First-principles data

We ran DFT-PBE on PtPdNi2Si4 (space group Pm) (+2% biaxial strain in the (100) plane, other dimensions held) and found that its average nearest-neighbor distance is 2.367 Å, its minimum first-shell coordination distance d_min of Pt is 2.420 Å and its distance from Pt to its farthest first-shell neighbor is 2.901 Å. We ran DFT-r2SCAN on Al1 C1 N1 Zr1 (space group P4/mmm, tetragonal) ((001)-plane biaxial strain: +1.5%) and found that its V/N is 11.4 A^3/atom. When O6 Si2 Sn1 (space group C2, monoclinic) is calculated with rev-vdW-DF2, the hole effective mass mh* harmonically averaged over directions is 2.784 m0. When rock-salt PbS (uniaxial strain ∥ [001]: -1.2%) is calculated with DFT-r2SCAN, the strain energy is 1.842 meV per atom and the applied uniaxial stress (σ > 0 for tension) is -1.858 GPa.